gaseous SeF3⁻, singlet, anion of: selenium trifluoride by ωB97X-D3(BJ) => shortest Se–F bond length (central atom to ligand) 1.771 angstrom, longest centre–ligand distance r_max(Se–F) 1.919 angstrom, smallest angle subtended at selenium by two bonded fluorine atoms 86 deg, largest ∠F–Se–F 172 deg